First-principles data

ordered Si0.75Ge0.25C [Cm, No. 8], Cm order with 33% unlike pairs by HSE12 (remark: doubtful: it includes the strain energy of another functional's geometry) => energy relative to the Cm order with 42% unlike pairs -0.909 meV/atom
Be2ZnCd2SSe4 [Cm, No. 8], Cm order with 67% unlike pairs by PBEsol0 (remark: doubtful: it includes the strain energy of another functional's geometry) => energy relative to the Cm order with 42% unlike pairs -4.351 meV/atom
ordered PbS0.625Se0.375 [C2/m, No. 12], C2/m order with 38% unlike pairs by HSE06 (remark: doubtful: it includes the strain energy of another functional's geometry) => energy relative to the Cm order with 42% unlike pairs -0.755 meV/atom
Ga2AlB2As5 [Cm] by r2SCAN => energy relative to the Cm order with 42% unlike pairs -5.224 meV/atom
Ga5NPAs3 [P1], P1 order with 40% unlike pairs by OFR2 (remark: doubtful: it includes the strain energy of another functional's geometry) => energy relative to the Cm order with 42% unlike pairs 2.429 meV/atom